Compound, Method, Remark, ΔVt [V], Thickness increase [Å], "Energy relative to the crystalline oxide, normalised per cation [eV]"
amorphous SiO₂/HfO₂ gate stack with 75% Zr–25% Na oxide dipole layer, r2SCAN meta-GGA, a learned potential made the glass, -0.462, 2.40, -0.113
amorphous SiO₂/HfO₂ gate stack with 75% Al–25% La oxide dipole layer, r2SCAN meta-GGA, a learned potential made the glass, -0.220, 2.21, 0.110
amorphous SiO₂/HfO₂ gate stack with 50% Sc–50% Tl oxide dipole layer, r2SCAN meta-GGA, a learned potential made the glass, -0.686, 2.38, -0.179
amorphous SiO₂/HfO₂ gate stack with 75% La–25% Ga oxide dipole layer, r2SCAN meta-GGA, a learned potential made the glass, -0.557, 2.72, -0.411
amorphous SiO2/HfO2 with an oxide layer of 75% Na and 25% Nb, r2SCAN meta-GGA, a learned potential made the glass, -1.36, 1.99, -1.06
amorphous SiO2/HfO2 with an oxide layer of 50% V and 50% Yb, r2SCAN meta-GGA, a learned potential made the glass, -0.137, 3.04, -0.014
"SiO₂/HfO₂ (amorphous, dipole layer: Dy oxide)", r2SCAN meta-GGA, a learned potential made the glass, -0.351, 2.50, -0.064
amorphous SiO₂/HfO₂ gate stack with 75% Dy–25% Lu oxide dipole layer, r2SCAN meta-GGA, a learned potential made the glass, -0.380, 2.49, -0.058
amorphous SiO₂/HfO₂ gate stack with 50% Tc–50% Zr oxide dipole layer, r2SCAN meta-GGA, a learned potential made the glass, -0.259, 4.34, 0.161
amorphous SiO₂/HfO₂ gate stack with 75% Ca–25% La oxide dipole layer, r2SCAN meta-GGA, a learned potential made the glass, -0.811, 2.26, -0.595
amorphous SiO₂/HfO₂ gate stack with 75% Ga–25% Mg oxide dipole layer, r2SCAN meta-GGA, a learned potential made the glass, 0.044, 1.93, 0.225
amorphous SiO₂/HfO₂ gate stack with 50% Dy–50% Y oxide dipole layer, r2SCAN meta-GGA, a learned potential made the glass, -0.301, 2.57, -0.036